First-principles data

Y₂Ir₃Ga (R-3m), Ir(Y)⁰, periodic cell with 48 atoms; GGA-PBEsol; mean density of states in a window of roughly ±0.4 eV centred on EF 0.686 states/eV per atom
KLiNb₂O₆ (R3); optB88-vdW; bulk modulus B 48 GPa
IrCo(001) slab (I4₁/amd), thickness t = 3.7 Å; PBEsol+DMFT; max. long-lived d moment (PM state) 0.807 μB; maximum equal-time d-shell moment 1.654 μB; QP mass enhancement 1.896
LaFI2 (P63/mmc); r2SCAN+D3(BJ); hole conductivity effective mass (directional harmonic mean) 0.794 m0
In₃Ga₄AlSb₈ (Pm); HISS+SOC; theoretical width of the largest electronic gap close to EF 0.457 eV; theoretical electronic gap between occupied and empty levels 0.457 eV
CsCuC₂ (P4₂/mmc), Va(C)⁰, periodic cell with 32 atoms; r²SCAN; total magnetization of the cell 2 μB
MgZn₂SSe₂(11-20) slab (P3m1), thickness t = 8.0 Å; GGA-PBEsol; theoretical minimum direct band gap 2.248 eV
Ba₂CuO₄(001) slab (I4/mmm), thickness t = 6.4 Å; r²SCAN; mean density of states in a window of roughly ±0.2 eV centred on EF 0.693 states/eV per atom
Pt₂Ni₃CuAl₆ (Amm2); HSE; mean density of states in a window of roughly ±0.4 eV centred on EF 0.235 states/eV per atom
Ca₂SnO₄ (calcium orthostannate) (Pbam), (100) facet, thickness t = 5.7 Å; MACE-MPA-0 (machine-learned potential); γ_surf 1.52 J/m²
NiCo2Se4 (C2/m), (010) surface, 7.1 Å film; DFT-LDA (remark: doubtful: it includes the strain energy of another functional's geometry); γ_surf 0.98 J/m²
YNbO₄ (yttrium niobate) (P2/c); MACE-MPA-0 (machine-learned potential); bulk modulus B 143 GPa
Pt₃Ni₇ (Pmm2); HISS; mean density of states in a window of roughly ±0.2 eV centred on EF 0.315 states/eV per atom; DOS spin polarization near EF -20.52 %; maximum local spin moment 1.363 μB
NdSF (P4/nmm), (001) surface, 6.8 Å film; r²SCAN; maximum local spin moment 2.990 μB
Bi2InSb3Te9 (P3m1), Cd substituting for Bi (site 1 of 2), 1 in 6; r2SCAN+D3(BJ); lattice constant a 4.297 Å; lattice parameter c 30.81 Å; ⟨dNN⟩ (dopant site, 6-fold coordination) 3.063 Å; change in average atomic volume -1.312 %
Sc2Pd8Te (P4/mmm), Y substituting for Sc, 1 in 6; HSE; mean density of states in a window of roughly ±0.4 eV centred on EF 0.213 states/eV per atom
WRu₄ (I4/m); PET-OMat-S (machine-learned potential); polycrystalline shear modulus in the Voigt-Reuss-Hill approximation 150.9 GPa; VRH Young's modulus 385.1 GPa; stiffness matrix element C11 456.6 GPa; stiffness matrix element C12 182.3 GPa; stiffness matrix element C13 223.2 GPa; stiffness matrix element C33 406.6 GPa
RbCaCl₃ (rubidium calcium chloride) (P4/mbm), (101) facet, thickness t = 8.7 Å; DFT-LDA; EA 2.79 eV
Fe₂PtNi₂ (P4mm); DFT-LDA (remark: doubtful: it includes the strain energy of another functional's geometry); heat of formation 0.00 eV per atom
MgSnF6 (R-3), (11-20) surface, 13.3 Å film; GGA-PBEsol; γ_surf 0.69 J/m²
Y₅Ag (P4/mmm); r2SCAN+SOC; atomic volume 30.3 Å3/atom
Ru2ZnO6 (P42/mnm), (100) surface, 9.1 Å film; HSE12s (remark: doubtful: the run may have ended in a false, metastable or unconverged electronic or spin state); mean density of states in a window of roughly ±0.2 eV centred on EF 0.266 states/eV per atom
PtTe5 (P2/m), (100) surface, 20.4 Å film; GGA-PBEsol; γ_surf 0.30 J/m²
Nb₃W₃PtAl (R3); N12-SX (remark: doubtful: it includes the strain energy of another functional's geometry); W₆PtAl–Nb₆PtAl mixing energy (Pm-3 endmembers as reference) 42.93 meV per atom